First-principles data

We ran LDA on the neutral Cu vacancy (VCu) in Cu3Au (P63/mmc, hexagonal) (in the gold-rich limit, using a cell of 24 atoms) (remark: doubtful: it includes the strain energy of another functional's geometry) and found that its formation enthalpy is 1.5 eV.

When neutral Ca on the Zn site (CaZn) in ZnCa2O3 (Immm, orthorhombic) (supercell size: 30 atoms, reference: pure elements) is calculated with PBEsol+D3(BJ) (remark: doubtful: it includes the strain energy of another functional's geometry), the formation enthalpy is -3.9 eV.

When neutral interstitial O (O_i) in AuCaBa2 (R3m, rhombohedral) (supercell size: 28 atoms, reference: pure elements) is calculated with PBEsol, the formation enthalpy is -5.5 eV.

When the neutral Te vacancy (VTe) (site 6 of 6) in ZnHg5Te6 (P3m1, trigonal) (supercell size: 48 atoms, reference: pure elements) is calculated with MACE-MPA-0 (machine-learned potential), the formation enthalpy is 1.2 eV.

When a neutral Te vacancy (site 3 of 4) in InBi4Te7 (P-3m1) (36-atom cell, from the pure elements) is calculated with HSE06+D3(BJ) (remark: doubtful: it includes the strain energy of another functional's geometry), the formation enthalpy is 2.2 eV.

When the neutral Ag vacancy (VAg) (next to 6 Ag, 6 Ca and 2 Sr) in Ag6Ca5Sr (P2/m, monoclinic) (supercell size: 24 atoms, reference: pure elements) is calculated with optB88-vdW (remark: doubtful: it includes the strain energy of another functional's geometry), the formation enthalpy is 0.9 eV.

We ran LDA on the neutral Cl vacancy (VCl) in ScRbF2Cl2 (P4/mmm, tetragonal) (supercell size: 24 atoms, reference: pure elements) (remark: doubtful: it includes the strain energy of another functional's geometry) and found that its formation enthalpy is 4.7 eV.

When the neutral S vacancy (VS) (site 1 of 3) in ordered ZnS0.375Se0.625 (R3m, rhombohedral) (supercell size: 48 atoms, reference: pure elements) is calculated with r2SCAN+rVV10 (remark: doubtful: it includes the strain energy of another functional's geometry), the formation enthalpy is 4.4 eV.